DFT results

compound	space group	method	remark	formation energy per atom [eV atom⁻¹]
AgZnVO4	I-4	WC	doubtful: it includes the strain energy of another functional's geometry	-1.57